{"compound": "α-cristobalite SiO2(101) slab bearing 4.9 single silanols (≡Si-OH) per square nanometer of surface", "system": "band of the antisymmetric C-H stretch of CH3 bonded to N (the 2nd highest in wavenumber of 3 such; 3 modes per cell) at the reacting site after the step Hf-O-H* + SiH(NMe2)3 → Hf-O-SiH(NMe2)2* + HNMe2 (earlier: HfCl4 binds at O-H and loses Cl as HCl, then H2O replaces the grafted group's Cl with OH, releasing HCl (three times)), slab model with a cell area of 1.6 nm²", "method": "PBEsol", "remark": "the product may have lower forms", "mean bond length ⟨r⟩ of the stretching bonds [Å]": 1.106}